First-principles data

Compound & Symmetry & Case & Method & Remark & Result \\
\hline
Mo$_{2}$NbZr & Fm-3m & - & GGA-PBEsol & - & average band velocity magnitude at E$_{F}$ 5.562 10⁵ m/s; G$_{VRH}$ 45.75 GPa; E$_{VRH}$ 127.3 GPa; second-order elastic constant C$_{11}$ 307.0 GPa; second-order elastic constant C$_{12}$ 139.7 GPa; second-order elastic constant C$_{44}$ 29.80 GPa \\
B2 MgSc & - & - & GGA-PBE & doubtful & average band velocity magnitude at E$_{F}$ 3.159 10⁵ m/s \\
Au2CuIn & P-6m2 & - & r2SCAN+D3(BJ) & doubtful & average band velocity magnitude at E$_{F}$ 10.01 10⁵ m/s \\
L12 In$_{3}$Sc & - & - & GGA-PBE & doubtful & average band velocity magnitude at E$_{F}$ 6.140 10⁵ m/s \\
HfN$_{2}$Ti & P-6m2 & using the HfZrN$_{2}$ cell parameters & r²SCAN & doubtful & average band velocity magnitude at E$_{F}$ 3.559 10⁵ m/s \\
Ba$_{3}$Ca & Pm-3m & - & DFT-LDA & doubtful & average band velocity magnitude at E$_{F}$ 2.428 10⁵ m/s \\
D022 VAl3 & I4/mmm & -0.8% uniaxial strain along [110] & DFT-LDA & - & average band velocity magnitude at E$_{F}$ 2.122 10⁵ m/s \\
Ga$_{2}$Ni & P-3m1 & - & RPBE & doubtful & average band velocity magnitude at E$_{F}$ 6.072 10⁵ m/s \\
Ni3Si & Pm-3m & at 6 GPa & GGA-PBE & - & average band velocity magnitude at E$_{F}$ 1.687 10⁵ m/s \\
hcp lanthanum & P6$_{3}$/mmc & -2.25% biaxial strain parallel to (10-10), zero out-of-plane strain & PBEsol+SOC & doubtful & average band velocity magnitude at E$_{F}$ 3.028 10⁵ m/s \\
hexagonal nickel antimonide & - & P = 15 GPa & GGA-PBEsol & doubtful & average band velocity magnitude at E$_{F}$ 6.966 10⁵ m/s \\
L12 Ga$_{3}$Sc & - & -1.5% biaxial strain parallel to (111) & GGA-PBEsol & doubtful & average band velocity magnitude at E$_{F}$ 6.094 10⁵ m/s \\
NaCl-type indium phosphide & - & - & PW91 & doubtful & average band velocity magnitude at E$_{F}$ 7.308 10⁵ m/s \\
CuPt & P-6m2 & using the AlCu cell parameters & GGA-PBEsol & - & average band velocity magnitude at E$_{F}$ 6.152 10⁵ m/s; isotropically averaged Drude plasma energy 6.362 eV; ab-plane unscreened plasma frequency 7.231 eV; c-axis Drude plasma frequency 4.102 eV; product of resistivity and electron mean free path, averaged over directions 8.648 10⁻¹⁶ Ω m²; resistivity–mean free path product in the basal plane 6.847 10⁻¹⁶ Ω m² \\
bcc barium & - & P = 3 GPa & GGA-PBE & - & average band velocity magnitude at E$_{F}$ 4.460 10⁵ m/s; isotropically averaged Drude plasma energy 3.880 eV; product of resistivity and electron mean free path, averaged over directions 16.10 10⁻¹⁶ Ω m² \\
L12 scandium trialuminide & - & - & revPBE & doubtful & average band velocity magnitude at E$_{F}$ 7.620 10⁵ m/s \\
B2 CuPd & Pm-3m & uniaxially strained by -2% along [110] & GGA-PBEsol & - & average band velocity magnitude at E$_{F}$ 3.646 10⁵ m/s; isotropically averaged Drude plasma energy 5.896 eV; product of resistivity and electron mean free path, averaged over directions 8.944 10⁻¹⁶ Ω m²; E(ε) − E(0) 2.052 meV/atom; applied uniaxial stress (σ > 0 for tension) -2.202 GPa \\
TiCd & P4/nmm & - & r²SCAN & doubtful & average band velocity magnitude at E$_{F}$ 3.868 10⁵ m/s \\
magnesium germanium phosphide & P3m1 & - & GGA-PBE & - & average band velocity magnitude at E$_{F}$ 2.507 10⁵ m/s \\
NiZn$_{3}$ & P4/mmm & using the NiCu$_{3}$ cell parameters & DFT-LDA & doubtful & average band velocity magnitude at E$_{F}$ 6.755 10⁵ m/s \\
hcp Re & P63/mmc & - & r²SCAN & - & average band velocity magnitude at E$_{F}$ 5.694 10⁵ m/s \\
L12 TiPd3 & Pm-3m & +1.6% uniaxial strain along [001], other dimensions held & r²SCAN & - & average band velocity magnitude at E$_{F}$ 2.642 10⁵ m/s; isotropically averaged Drude plasma energy 2.650 eV; ab-plane unscreened plasma frequency 2.634 eV; c-axis Drude plasma frequency 2.680 eV; product of resistivity and electron mean free path, averaged over directions 31.51 10⁻¹⁶ Ω m²; resistivity–mean free path product in the basal plane 31.33 10⁻¹⁶ Ω m² \\
lanthanum monotelluride & P6$_{3}$/mmc & - & PBEsol+D3(BJ) & - & average band velocity magnitude at E$_{F}$ 3.668 10⁵ m/s \\
Ag$_{2}$NbTa & P4/mmm & - & GGA-PBEsol & - & average band velocity magnitude at E$_{F}$ 4.947 10⁵ m/s; G$_{VRH}$ 39.97 GPa; E$_{VRH}$ 111.3 GPa; second-order elastic constant C$_{11}$ 285.2 GPa; second-order elastic constant C$_{12}$ 82.75 GPa; second-order elastic constant C$_{13}$ 148.8 GPa \\